Simulation summary

monoclinic Mg4NiIn in C2/c, No. 15 was studied in r2SCAN, where its permittivity at 633 nm (ε1) equals -15 and its permittivity at 633 nm (ε2) equals 22.

hexagonal Y3Rh9Zn3Si2 in P-62m, No. 189 was studied in r2SCAN, where its absorption of a small sphere in water (400 to 700 nm) equals 17 μm²/μm³ and its absorption of a small sphere in water (700 to 1350 nm) equals 6.0 μm²/μm³.

Within r2SCAN, orthorhombic Ti6IrSn in Amm2, No. 38 is found to have a plasma frequency of 1.63 eV, a rms Fermi velocity of 1.45 ×10⁵ m/s, a resistivity times mean free path of 29.5 ×10⁻¹⁶ Ω m², a lowest plasma frequency of 1.51 eV, a highest plasma frequency of 1.77 eV and a resistivity times mean free path along best axis of 24.0 ×10⁻¹⁶ Ω m².

Within r2SCAN, tetragonal AgCuGa2Se4 in I-4, No. 82 is found to have a mean Bader charge (Ag) of 0.31 e, a mean Bader charge (Cu) of 0.44 e, a mean Bader charge (Ga) of 1.07 e and a mean Bader charge (Se) of -0.72 e.